DFT results

Within DFT-r2SCAN, Ru interstitial in a-HfO2 (total charge +1, EF halfway between the band edges, sample mean over cells with the metal at each cell's lowest-energy site) (remark: not checked against measurements; a learned potential made the glass) is found to have a solution energy (against bulk Ru) of 2.82 eV and a solution energy (against a free Ru atom) of -3.45 eV. Within HSE06 (partly with r²SCAN force constants) + T-matrix and Boltzmann transport, a vacancy on O's site in α-Ga2O3 (R-3c) (charge +2, no free-carrier scattering, 1e20 defects/cm³, averaged over directions) (remark: the same calculation in r2SCAN missed its lab check on dopants that give free carriers; the defect's scattering is probably a little low; the change in the bonds probably reaches beyond the atoms calculated; a lower structure may have been missed; this charge state may not be the stable one) is found to have a lattice thermal conductivity at 300 K (free paths limited by boundaries to 20 nm) of 5.15 W/(m K), a lattice thermal conductivity at 300 K (free paths limited by boundaries to 100 nm) of 7.51 W/(m K) and a lattice thermal conductivity at 300 K (free paths limited by boundaries to 1000 nm) of 10.6 W/(m K). the elementary step *TiF → *Ti + *F on the Al-terminated (110) surface of Al3Ti was studied in r²SCAN+rVV10//rev-vdW-DF2 (remark: this method puts whole depositions too far uphill), where its reaction energy (each species adsorbed separately) equals 0.92 eV. Ni(tmeda)Cl2* + AlI3* → Ni(tmeda)Cl* + AlClI3* on the Al/Ni-terminated NiAl(110) surface (tmeda: tetramethylethylenediamine) was studied in harmonic transition-state theory on r²SCAN+rVV10//rev-vdW-DF2 (remark: the same calculation in rev-vdW-DF2 missed its lab check on barriers; the saddle is mainly another motion than the bond's breaking; further bonds break past the saddle), where its log10 of the forward rate constant in s⁻¹ (200 °C, per site at unit coverages) equals 13.0, its log10 of the forward rate constant in s⁻¹ (300 °C, per site at unit coverages) equals 13.1 and its log10 of the forward rate constant in s⁻¹ (400 °C, per site at unit coverages) equals 13.1. Within harmonic transition-state theory on rev-vdW-DF2, cleavage of iodine from surface-bound SiClI2, with SiClI and I both staying adsorbed, on C54-TiSi2(111) terminated by silicon (remark: this method missed its lab check on barriers) is found to have a log10 of the forward rate constant in s⁻¹ (200 °C) of 11.3, a log10 of the forward rate constant in s⁻¹ (300 °C) of 11.5, a log10 of the forward rate constant in s⁻¹ (400 °C) of 11.7 and a log10 of the backward rate constant in s⁻¹ (300 °C, per site at unit coverages) of 9.7. Within scalar-relativistic ωB97M-V, a neutral Y atom interacting with a neutral Tl atom in vacuum (lowest state found, E(AB) − E(A) − E(B)) (remark: not checked against measurements; lacks spin-orbit coupling, which matters here) is found to have an interaction energy (1.1 Å apart) of 180.3 eV, an interaction energy (1.2 Å apart) of 120.1 eV, an interaction energy (1.3 Å apart) of 81.42 eV, an interaction energy (1.4 Å apart) of 55.89 eV, an interaction energy (1.5 Å apart) of 38.66 eV and an interaction energy (1.6 Å apart) of 26.82 eV. An O atom (bonded to 1 Ga and 2 Zn; 3.63 Å from the defect) at interstitial H (charge -1; as a hydroxyl; nearest metals Ga at 2.4 Å, In at 2.4 Å, Zn at 2.4 Å, In at 2.7 Å and Ga at 3.4 Å) in InGaZnO4 quenched into the amorphous state at 3 K ps⁻¹ was studied in HSE06 on r²SCAN geometries (remark: such values missed their lab check; a learned potential made the glass; metals trap two of the electrons, and in HSE06 such forms are almost never as stable as charge +1; includes a lasting rearrangement of the glass), where its quadrupole coupling C_Q of ¹⁷O equals 3.19 MHz. Within ωB97M-V//ωB97X-D3(BJ), gaseous Ru(CO)4(SMe2) (name: tetracarbonyl(dimethyl sulfide)ruthenium) (remark: not checked against measurements) is found to have a vertical ionization energy of 7.63 eV, an adiabatic ionization energy of 6.63 eV, an adiabatic electron affinity (the anion is in loosely held pieces) of 0.90 eV and an anion vertical detachment energy (the anion is in loosely held pieces) of 2.88 eV. Within DFT-r2SCAN, an O atom (neighbours Zn at 1.92 Å (which has 4 O), Zn at 1.94 Å (4 O), Ga at 1.95 Å (5 O), Zn at 2.05 Å (5 O); 2.42 Å from the defect) at interstitial H (charge -1; as H on metal; nearest metals Ga at 1.6 Å, Ga at 2.0 Å, Zn at 2.6 Å, Zn at 3.1 Å and In at 3.3 Å) in a-InGaZnO (In:Ga:Zn = 2:1:3) (remark: not checked against measurements; a learned potential made the glass; usually not the lowest form at this charge; without the cell's charged background, about 0.2 eV higher per unit of positive charge; with the core hole its sign may differ) is found to have an initial-state O 1s binding-energy shift (relative to its element's mean in the defect-free film) of -0.29 eV and an initial-state O 1s binding-energy shift (relative to the same atom without the defect) of -0.72 eV. two H sitting in one O vacancy of amorphous In-Ga-Zn oxide having In:Ga:Zn = 5:1:6 (at EF = E_CBM, against ½O2 and ½H2) was studied in DFT-HSE06 (remark: a learned potential made the glass; not checked against measurements; some of its traps are shallow in r2SCAN, and may ionise in a larger cell), where its standard deviation over sites of the formation energy (charge 0) equals 0.31 eV. octafluorocyclobutane adsorbed on fluorinated monoclinic HfO2(001), with 7.6 bridging F per nm² (non-dissociative adsorption, θ = 0.95 nm⁻²) was studied in ωB97M-V//r²SCAN+rVV10 (remark: not checked against measurements; one of several forms of this termination; the surface is metastable, as it has a lower form), where its adsorption energy (negative if bound) equals -0.62 eV. Within DFT-r2SCAN, V_O defect in amorphous In-Zn oxide, In/Zn = 1/3 (remark: a learned potential made the glass; not checked against measurements) is found to have a standard deviation over samples of the long-range migration barrier from the deepest site (charge +2) of 0.24 eV. Within LAK, CuNb4Si (P4/mcc) (relaxed using the r2SCAN functional) is found to have a product ρλ of resistivity and mean free path (constant mean free path, along a) of 18.7 ×10⁻¹⁶ Ω m², a product ρλ of resistivity and mean free path (constant mean free path, along c) of 9.02 ×10⁻¹⁶ Ω m² and a product ρλ of resistivity and mean free path (constant mean free path, from the conductivity's mean over directions) of 13.8 ×10⁻¹⁶ Ω m². Within PBEsol on HSE06 geometries, a vacancy of O next to a vacancy of Zr in monoclinic ZrO2 (P21/c) (charge -1, spin 1/2, on the O site with 3 Zr at a mean 2.09 Å, about C1 symmetry, nucleus: Zr with 7 O at 2.04 to 2.28 Å, 4.55 Å from the atom with the most spin) (remark: this charge is never the stable one) is found to have a quadrupole coupling eQVzz/h of ⁹¹Zr of -23.5 MHz and a net spin on the atom (in its Voronoi cell) of 0.000 electrons. The reaction O-[C4H12NSi]* + Ru(EtCp)2 → O-Ru(EtCp)* + [C4H12NSi]EtCp (Ru(EtCp)2 = bis(ethylcyclopentadienyl)ruthenium) at a full inhibitor layer of bis(dimethylamino)dimethylsilane (bound by SiMe2(NMe2)2 + H* → SiC4H12N* + C2H7N; 2.1 per nm²) on amorphous SiO2 with 4.1 OH/nm² (10 Pa gas pressure, 1.45 nm² cell) was studied in transition-state theory on optB88-vdW//r²SCAN+rVV10 (remark: not checked against measurements; from a constrained structure, not a true saddle; one patch of a glass that a learned potential made; the slab has a lower form; with estimated vibrations), where its log10 of the rate constant of the reaction from the adsorbed state in s⁻¹ (250 °C) equals -29.0. A surface Si atom (bonded to 3 Si, and to I of the adsorbate; 0.4 Å below the adsorbate-free surface's top heavy atom; one of 2 alike) beside reacted SiH2I2 (split into H2ISi (on Si) and I (on Si)) on clean (100) surface of silicon with p(2×2) ordering of buckled dimers (areal coverage of 0.85 per square nanometer) was studied in r²SCAN+rVV10 (remark: other products may be lower), where its shortest bond length Si-Si equals 2.36 Å, its longest bond length Si-Si equals 2.41 Å and its bond length Si-I (to the adsorbate) equals 2.49 Å.